DFT (r2SCAN) run on orthorhombic TiZrSi2 [#26], Al_Si center (next to 2 Si, 3 Ti and 4 Zr), substitution level 1/16 finished: substitution energy = 0.82 eV